r²SCAN+rVV10 run on PbₓLa₁₋ₓTe (x = 0.5) in Fm3̄m, substitutionally disordered alloy (remark: The cell didn't keep the structure that is given, since its atoms moved up to 1.4 Å from their sites, so its values are those of a distorted form) finished: alloy formation energy relative to the end members = 18.2 meV atom⁻¹, Ω (regular solution model) = 0.146 eV per shared site, calculated density = 7.11 g cm⁻³, volume expansion relative to Vegard's rule = 3.5 %
r²SCAN run on BₓGa₁₋ₓN (x = 0.969) in F4̄3m, substitutionally disordered alloy finished: alloy formation energy relative to the end members = 47.4 meV atom⁻¹, Ω (regular solution model) = 3.182 eV per shared site, calculated density = 3.67 g cm⁻³, volume expansion relative to Vegard's rule = 0.2 %
r²SCAN+U run on LaV0.875Ti0.125O3 in Pnma, random alloy finished: alloy formation energy relative to the end members = -3.7 meV atom⁻¹, Ω (regular solution model) = -0.167 eV per shared site, calculated density = 6.45 g cm⁻³, volume expansion relative to Vegard's rule = 0.2 %
r²SCAN run on ZrFeSi₁₋ₓPₓ (x = 0.75) in Pnma, substitutionally disordered alloy finished: alloy formation energy relative to the end members = -4.6 meV atom⁻¹, Ω (regular solution model) = -0.073 eV per shared site, net spin moment m_s = 0.00 μ_B/atom, calculated density = 6.65 g cm⁻³, volume expansion relative to Vegard's rule = 0.0 %
r²SCAN run on HfₓZr₁₋ₓSiO₄ (x = 0.75) in I4₁/amd, substitutionally disordered alloy finished: alloy formation energy relative to the end members = 0.1 meV atom⁻¹, Ω (regular solution model) = 0.004 eV per shared site, calculated density = 6.36 g cm⁻³, volume expansion relative to Vegard's rule = 0.0 %
r²SCAN run on SrGa3AlO7 in C2/c, random alloy finished: alloy formation energy relative to the end members = 2.0 meV atom⁻¹, Ω (regular solution model) = 0.031 eV per shared site, calculated density = 4.33 g cm⁻³, volume expansion relative to Vegard's rule = 0.0 %
r²SCAN run on ZnSe₁₋ₓSₓ (x = 0.745) in F4̄3m, substitutionally disordered alloy finished: alloy formation energy relative to the end members = 6.3 meV atom⁻¹, Ω (regular solution model) = 0.066 eV per shared site, calculated density = 4.47 g cm⁻³, volume expansion relative to Vegard's rule = -0.1 %
r²SCAN+rVV10 run on Bi1.933B0.067Te3 in R-3m, random alloy (remark: The cell didn't keep the structure that is given, since its atoms moved up to 1.2 Å from their sites, so its values are those of a distorted form) finished: alloy formation energy relative to the end members = -3.3 meV atom⁻¹, Ω (regular solution model) = -0.255 eV per shared site, calculated density = 7.50 g cm⁻³, volume expansion relative to Vegard's rule = 1.1 %
r²SCAN+U run on FeₓAl₁₋ₓF₃ (x = 0.75) in R3̄c, substitutionally disordered alloy finished: alloy formation energy relative to the end members = 9.4 meV atom⁻¹, Ω (regular solution model) = 0.200 eV per shared site, net spin moment m_s = 0.00 μ_B/atom, calculated density = 3.59 g cm⁻³, volume expansion relative to Vegard's rule = -0.6 %
r²SCAN+rVV10 run on InAs0.244Sb0.756 in F-43m, random alloy finished: alloy formation energy relative to the end members = 11.9 meV atom⁻¹, Ω (regular solution model) = 0.129 eV per shared site, calculated density = 5.67 g cm⁻³, volume expansion relative to Vegard's rule = -0.1 %
r²SCAN run on TiₓMg₁₋ₓB₂ (x = 0.5) in P6/mmm, substitutionally disordered alloy finished: alloy formation energy relative to the end members = 58.9 meV atom⁻¹, Ω (regular solution model) = 0.707 eV per shared site, calculated density = 3.56 g cm⁻³, volume expansion relative to Vegard's rule = -0.5 %
r²SCAN run on (YₓSb₁₋ₓ)₂O₃ (x = 0.9375) in Ia3̄, substitutionally disordered alloy finished: alloy formation energy relative to the end members = 6.2 meV atom⁻¹, Ω (regular solution model) = 0.266 eV per shared site, calculated density = 5.09 g cm⁻³, volume expansion relative to Vegard's rule = -0.6 %
r²SCAN+rVV10 run on SeₓFe₁₋ₓO₂ (x = 0.875) in P4₂/mbc, substitutionally disordered alloy (remark: The cell didn't keep the structure that is given, since its atoms moved up to 1.5 Å from their sites and it was strained by 6%, so its values are those of a distorted form) finished: alloy formation energy relative to the end members = 55.1 meV atom⁻¹, Ω (regular solution model) = 1.511 eV per shared site, net spin moment m_s = 0.17 μ_B/atom, calculated density = 4.16 g cm⁻³, volume expansion relative to Vegard's rule = 3.4 %
r²SCAN run on (AgₓCu₁₋ₓ)₂CdGeS₄ (x = 0.25) in Pmn2₁, substitutionally disordered alloy finished: alloy formation energy relative to the end members = 6.3 meV atom⁻¹, Ω (regular solution model) = 0.134 eV per shared site, calculated density = 4.68 g cm⁻³, volume expansion relative to Vegard's rule = -0.2 %
r²SCAN run on CaAl₀.₄Ga₃.₆O₇ in C2/c, substitutionally disordered alloy finished: alloy formation energy relative to the end members = 1.2 meV atom⁻¹, Ω (regular solution model) = 0.039 eV per shared site, calculated density = 4.27 g cm⁻³, volume expansion relative to Vegard's rule = 0.0 %
r²SCAN run on CaAl₁.₅Ga₂.₅O₇ in C2/c, substitutionally disordered alloy finished: alloy formation energy relative to the end members = 3.2 meV atom⁻¹, Ω (regular solution model) = 0.040 eV per shared site, calculated density = 3.87 g cm⁻³, volume expansion relative to Vegard's rule = 0.0 %